Computed values

Within GGA-PBEsol, BeAg2HfTe3Se (P1) (remark: without LO-TO splitting) is found to have a highest zone-center phonon frequency of 450 cm-1.